Simulation summary

compound & space group & functional & result \\
\hline
ThSmN2 & R-3m & PBEsol, quasi-harmonic to first order & mean linear CTE (300–1000 K, PBEsol) 7.7 ×10⁻⁶ K⁻¹; orientationally averaged linear TEC α at room temperature (GGA-PBEsol) 7.0 ×10⁻⁶ K⁻¹; GGA-PBEsol mean Grüneisen coefficient at room temperature 1.57; thermal pressure coefficient αK_T at room temperature (PBEsol) 3.53 MPa/K \\
SnZrHf2N & Cmcm & PBEsol, quasi-harmonic to first order & mean linear CTE (300–1000 K, PBEsol) 8.6 ×10⁻⁶ K⁻¹; orientationally averaged linear TEC α at room temperature (GGA-PBEsol) 8.0 ×10⁻⁶ K⁻¹; GGA-PBEsol mean Grüneisen coefficient at room temperature 1.65 \\
AlPdYb & Pnma & PBEsol, quasi-harmonic to first order & mean linear CTE (300–1000 K, PBEsol) 13.7 ×10⁻⁶ K⁻¹; orientationally averaged linear TEC α at room temperature (GGA-PBEsol) 13.0 ×10⁻⁶ K⁻¹; GGA-PBEsol mean Grüneisen coefficient at room temperature 1.62; thermal pressure coefficient αK_T at room temperature (PBEsol) 3.43 MPa/K \\
Th5La3P8 & R-3m & PBEsol, quasi-harmonic to first order & mean linear CTE (300–1000 K, PBEsol) 7.7 ×10⁻⁶ K⁻¹; orientationally averaged linear TEC α at room temperature (GGA-PBEsol) 7.2 ×10⁻⁶ K⁻¹; GGA-PBEsol mean Grüneisen coefficient at room temperature 1.43; thermal pressure coefficient αK_T at room temperature (PBEsol) 2.22 MPa/K \\